Nb9AuIn in I4mm was studied in DFT (r2SCAN), where its G-modulus equals 25 GPa and its Young's modulus (Y) equals 73 GPa.

Within hybrid DFT (HSE06), MgTiN2 in Fd-3m, cubic is found to have a theoretical band-gap energy of 0.99 eV.